Computed values

crystal & system & functional & remark & result \\
\hline
(2×1)-reconstructed Ge(100) surface with each dimer capped by one OH and one H and all OH on the same side of the row & band of the umbrella of CH3 bonded to C (mixed with the wag of CH2 bonded to C and N; 3 modes per cell) at the reacting site after the step O-H* + Hf(NEtMe)4 → O-Hf(NEtMe)3* + HNEtMe, simulation cell of 1.3 nm² & r2SCAN+rVV10 & not checked against measurements; this method's intensities are noisy on Si and Ge, and weak ones by twofold or more; the product may have lower forms & infrared intensity (per cell, field normal to the surface) 6.3 km/mol \\
amorphous mixed oxide of indium, gallium and zinc in the atomic proportions 1:1:4 & O atom (bonded to 4 Zn; 3.43 Å from the defect) at an O vacancy holding one H (charge +1; as H on metal; the missing O was bonded to 1 Ga and 2 Zn; nearest metals Ga at 1.7 Å, Zn at 1.9 Å, Zn at 2.9 Å, Ga at 3.4 Å and Zn at 3.4 Å) & r²SCAN & not checked against measurements; a learned potential made the glass; without the cell's charged background, about 0.2 eV higher per unit of positive charge; with the core hole its sign may differ & initial-state O 1s binding-energy shift (relative to its element's mean in the defect-free film) 0.53 eV; initial-state O 1s binding-energy shift (relative to the same atom without the defect) 0.12 eV \\
β-phase Si$_3$N$_4$ (0001) surface with areal densities of 6.0 NH$_2$/nm² and 6.0 NH/nm² & band of the rock of NH2 bonded to Si (mixed with the Si-N stretch of NH2 bonded to Si; motion of the slab's own bonds; the higher in wavenumber of 2 such; 6 modes per cell) at the reacting site after the step N-MoF5* + NH3 → N-MoF4(NH2)* + HF (earlier: MoF6 binds at N-H and loses F as HF; one surface proton had also moved), simulation cell of 1.5 nm² & PBEsol & not checked against measurements; the product may have lower forms; less sure, as it couples to atoms that were held & infrared intensity (per cell, field normal to the surface) 15 km/mol \\
gas-phase reaction Al(OH)3 → Al(OH)2 + OH & - & a collision-limit estimate on ωB97M(2)//PBE0-D3(BJ) & not checked against measurements & log10 of an upper bound on the high-pressure rate constant in s⁻¹ (200 °C) -40.9; log10 of an upper bound on the high-pressure rate constant in s⁻¹ (300 °C) -30.6; log10 of an upper bound on the high-pressure rate constant in s⁻¹ (400 °C) -23.3 \\
the gas-phase dissociative ionization e⁻ + Ir(acac)(C4H6) → Ir(C4H6) + acac⁺ (rearranged) + 2 e⁻ & acac: acetylacetonato, ligand: butadiene & PBE0-D3(BJ)//ωB97X-D3(BJ) & not checked against measurements & thermochemical threshold energy at 0 K 13.50 eV \\
gas-phase reaction e + GeHF$_2$ → GeHF + F⁺ + 2e & - & PBE0-D3(BJ)//ωB97X-D3(BJ) & not checked against measurements & thermochemical threshold energy at 0 K 21.26 eV \\
H–I pair (neutral atoms, isolated) & state: lowest found, energy reference: free atoms & scalar-relativistic LDA & not checked against measurements & interaction energy (0.6 Å apart) 74.31 eV; interaction energy (0.7 Å apart) 44.68 eV; interaction energy (0.8 Å apart) 26.31 eV; interaction energy (0.9 Å apart) 14.58 eV; interaction energy (1 Å apart) 7.089 eV; interaction energy (1.1 Å apart) 2.353 eV \\
Al_4 cluster on the clean α-Al$_2$O$_3$(0001) surface & lowest-energy structure found, unreacted with the surface & r2SCAN+rVV10 & this method missed its lab check & binding energy per atom against isolated adatoms (positive if bound) 0.29 eV; energy to detach one atom as an isolated adatom 0.54 eV; energy per atom relative to the bulk metal 0.56 eV; binding energy per atom against free atoms (positive if bound) 3.18 eV; energy to split into adsorbed clusters of 2 and 2 atoms 1.64 eV \\
unimolecular decomposition of HfCl$_2$I(g) to HfClI(g) and Cl(g) & - & CCSD(T)//ωB97X-D3(BJ) & not checked against measurements & bond dissociation energy at 0 K 5.13 eV \\
pristine TiN (100) facet & N atom (bonded to 3 C; one of 2 alike) of intact adsorbed 1,3-dimethylimidazol-2-ylidene, 0.86 nm⁻² coverage & r2SCAN ΔSCF on r2SCAN+rVV10 geometries & its lab check passed, but had no case like this & initial-state part of the N 1s shift (relative to the substrate's own line) 3.49 eV \\
polar orthorhombic (Pca21) Hf0.5Zr0.5O2 with Ga on 6.25% of the cation sites and compensating vacancies on 1.56% of the O sites & stress-free, one quasi-random Hf15Zr15Ga2O63 cell, single domain, axis 1 the long one and 3 along the polarization as counted from fluorite & LDA & not checked against measurements & elastic constant C11 362 GPa; elastic constant C22 398 GPa; elastic constant C33 399 GPa; elastic constant C23 139 GPa; elastic constant C13 121 GPa; elastic constant C12 153 GPa \\
indium zinc oxide (amorphous, 1 In per 3 Zn) & In atom (bonded to 5 O; 1.98 Å from the defect) at an O vacancy (charge +2; the missing O was bonded to 1 In and 3 Zn; nearest metals Zn at 1.7 Å, In at 2.0 Å, Zn at 2.6 Å, Zn at 3.1 Å and Zn at 3.2 Å) & LAK on r2SCAN geometries & such values missed their lab check, which had only other elements; a learned potential made the glass; the sign means little, as η is near 1 & quadrupole coupling C_Q of ¹¹⁵In 58 MHz \\
gaseous Ru(NH3) & name: ammineruthenium & ωB97X-D3(BJ) & a ground state's spin is unsure & Ru-N distance 2.398 Å \\
short-circuited thin-film capacitor of (001)-oriented P4mm PbTiO$_3$ contacted by the RuO$_2$ planes of two SrRuO$_3$(001) electrodes & film: 17 cation layers, termination: PbO, biaxial strain: -1%, electrodes: SrRuO$_3$ (cubic perovskite) strained to the film, model: abrupt single-domain & r2SCAN+rVV10 & not checked against measurements; carriers spilled into the film in r2SCAN+rVV10, so barriers and fields reflect a pinned band edge, not the interface & out-of-plane polarization in the film's middle as a share of the bulk's 79 % \\
Te–Au pair (neutral atoms, isolated) & state: lowest found, energy reference: free atoms & scalar-relativistic Hartree-Fock & not checked against measurements & interaction energy (0.4 Å apart) 8811.2 eV; interaction energy (0.45 Å apart) 6155.3 eV; interaction energy (0.5 Å apart) 4457.7 eV; interaction energy (0.6 Å apart) 2507.4 eV; interaction energy (0.7 Å apart) 1456.7 eV; interaction energy (0.8 Å apart) 871.8 eV \\
interstitial O in amorphous In-Ga-Zn oxide (In:Ga:Zn = 1:4:1) & at a site where it rests at charge 0 as a peroxide ion, with O bonded to Ga at 2.06 Å, In at 2.26 Å, Zn at 2.29 Å, and O bonded to Ga at 1.97 Å, In at 2.17 Å & HSE06 & a learned potential made the glass; not checked against measurements, and a related check on crystals missed; a single hole may be bound too weakly; one site in one model & effective correlation energy U -1.39 eV \\